{"compound": "Sr2Ag5Al3", "space_group": "C222", "system": "Li substituting for Ag (site 4 of 4), 1 in 15", "method": "r2SCAN meta-GGA", "energy of substitution [eV]": 0.20}
{"compound": "Ag2GaGeTe4", "space_group": "I-4", "system": "substitutional Zn impurity at the Ga site, 1 out of 4", "method": "r2SCAN+rVV10", "remark": "doubtful: it includes the strain energy of another functional's geometry", "energy of substitution [eV]": -0.44}
{"compound": "Y2NO", "space_group": "R-3m", "system": "substitutional Cl impurity at the N site, 1 out of 7", "method": "DFT-LDA", "remark": "doubtful: it includes the strain energy of another functional's geometry", "energy of substitution [eV]": 2.78}
{"compound": "Ag3PS4", "space_group": "Pmn2_1", "system": "substitutional Bi impurity at the Ag site (site 1 of 2), 1 out of 12", "method": "DFT (PBEsol)", "energy of substitution [eV]": 0.64}
{"compound": "ordered ZrS0.4Se1.6", "space_group": "P-1", "system": "substitutional Sb impurity at the S site, 1 out of 4", "method": "MACE-MPA-0+D3(BJ) (machine-learned potential)", "energy of substitution [eV]": 2.34}
{"compound": "BaSrSn2Se4", "space_group": "P2/m", "system": "substitutional Ge impurity at the Sn site (site 1 of 2), 1 out of 8", "method": "PET-OMat-S (machine-learned potential)", "energy of substitution [eV]": 0.56}
{"compound": "WRuB4", "space_group": "P-6m2", "system": "substitutional Hf impurity at the W site, 1 out of 4", "method": "PET-MAD-S 1.6 (machine-learned potential)", "energy of substitution [eV]": 0.73}
{"compound": "Pt3Ni2CuAl6", "space_group": "P2/m", "system": "substitutional Au impurity at the Ni site, 1 out of 4", "method": "SevenNet-0 (machine-learned potential)", "remark": "doubtful: it relaxed to a cell whose proportions differ from the given one's by over 8%", "energy of substitution [eV]": 0.59}
{"compound": "Sb2SeTe2", "space_group": "P-1", "system": "substitutional Br impurity at the Se site (6-fold site), 1 out of 6", "method": "OFR2", "remark": "doubtful: it includes the strain energy of another functional's geometry", "energy of substitution [eV]": 0.04}
{"compound": "Mg2HfIn", "space_group": "P4/mmm", "system": "substitutional Ge impurity at the In site, 1 out of 8", "method": "HSE06 hybrid DFT", "energy of substitution [eV]": -0.31}
{"compound": "Ca3Ag2Zn", "space_group": "C2/m", "system": "substitutional Li impurity at the Ag site, 1 out of 8", "method": "rev-vdW-DF2", "remark": "doubtful: it includes the strain energy of another functional's geometry", "energy of substitution [eV]": 0.63}
{"compound": "AuCu4Zn4", "space_group": "I4/mmm", "system": "Ag substituting for Zn, 1 in 12", "method": "SevenNet-0 (machine-learned potential)", "energy of substitution [eV]": 0.33}
{"compound": "beta-InSe", "space_group": "P6_3/mmc", "system": "substitutional Mn impurity at the In site, 1 out of 16", "method": "rev-vdW-DF2", "energy of substitution [eV]": 1.16}
{"compound": "rock-salt NbC", "system": "substitutional Bi impurity at the Nb site, 1 out of 16", "method": "HSE06 hybrid DFT", "energy of substitution [eV]": 7.82}
{"compound": "Cu4MnTe4", "space_group": "I-42m", "system": "substitutional Fe impurity at the Mn site, 1 out of 4", "method": "r2SCAN+rVV10", "remark": "doubtful: it includes the strain energy of another functional's geometry", "energy of substitution [eV]": 0.89}
{"compound": "ordered Cd0.125Zn0.875Te", "space_group": "P3m1", "system": "substitutional In impurity at the Zn site (site 5 of 7), 1 out of 21", "method": "r2SCAN meta-GGA", "energy of substitution [eV]": 1.26}
{"compound": "CaPd12Sn3", "space_group": "P4/mmm", "system": "substitutional Ga impurity at the Sn site (site 2 of 2), 1 out of 6", "method": "DFT (PBEsol)", "energy of substitution [eV]": 0.35}
{"compound": "pyrochlore KNbO3", "system": "substitutional Rb impurity at the K site, 1 out of 8", "method": "BEEF-vdW", "remark": "doubtful: it includes the strain energy of another functional's geometry", "energy of substitution [eV]": 0.16}
{"compound": "NiTa2O6", "space_group": "P42/mnm", "system": "V substituting for Ta, 1 in 8", "method": "r2SCAN meta-GGA", "energy of substitution [eV]": 2.52}
{"compound": "In4Sb3Se", "space_group": "I-42m", "system": "substitutional Ge impurity at the Sb site (site 2 of 2), 1 out of 12", "method": "DFT (PBEsol)", "energy of substitution [eV]": -0.27}
{"compound": "NiCo2Se4", "space_group": "I4_1/amd", "system": "substitutional Sb impurity at the Se site, 1 out of 16", "method": "N12", "remark": "doubtful: it includes the strain energy of another functional's geometry", "energy of substitution [eV]": 0.51}
{"compound": "Ca2LaIn9", "space_group": "P4/mmm", "system": "Hg substituting for In (site 4 of 4), 1 in 18", "method": "PET-OMAD-S (machine-learned potential)", "energy of substitution [eV]": -0.04}
{"compound": "SrRu2Ge2", "space_group": "I4/mmm", "system": "Al substituting for Ge, 1 in 10", "method": "DFT (PBEsol)", "energy of substitution [eV]": 0.69}
{"compound": "chalcopyrite AgGaSe2", "space_group": "I-42d", "system": "Co substituting for Ag, 1 in 8", "method": "r2SCAN+rVV10", "energy of substitution [eV]": 0.92}
{"compound": "antifluorite Mg2Ge", "space_group": "Fm-3m", "system": "substitutional Be impurity at the Mg site, 1 out of 32", "method": "SevenNet-0+D3(BJ) (machine-learned potential)", "energy of substitution [eV]": 1.34}
{"compound": "MgCd2Hg2Te5", "space_group": "F222", "system": "substitutional Se impurity at the Te site (next to 4 Hg), 1 out of 15", "method": "r2SCAN-L", "remark": "doubtful: it includes the strain energy of another functional's geometry", "energy of substitution [eV]": -0.07}
{"compound": "Mo3Cu4Al4", "space_group": "Cm", "system": "substitutional Au impurity at the Cu site (site 4 of 4), 1 out of 12", "method": "DFT (PBEsol)", "energy of substitution [eV]": 0.03}
{"compound": "Zr2PdNi3Al2", "space_group": "P3m1", "system": "substitutional Sn impurity at the Al site (next to 3 Ni and 3 Pd), 1 out of 8", "method": "r2SCAN+SOC", "remark": "doubtful: it includes the strain energy of another functional's geometry", "energy of substitution [eV]": 0.55}
{"compound": "La2ZnPtO6", "space_group": "C2/m", "system": "substitutional Ga impurity at the Zn site, 1 out of 4", "method": "r2SCAN meta-GGA", "energy of substitution [eV]": 0.12}
{"compound": "α-SnO", "space_group": "P4/nmm", "system": "Fe substituting for Sn, 1 in 16", "method": "DFT-LDA", "remark": "doubtful: it includes the strain energy of another functional's geometry", "energy of substitution [eV]": 2.02}
{"compound": "LaNiBi", "space_group": "P63/mmc", "system": "Pb substituting for Bi, 1 in 12", "method": "r2SCAN meta-GGA", "energy of substitution [eV]": 0.67}
{"compound": "stannite Cu2ZnGeS4", "space_group": "I-42m", "system": "Sn substituting for S, 1 in 16", "method": "DFT (PBEsol)", "energy of substitution [eV]": 2.44}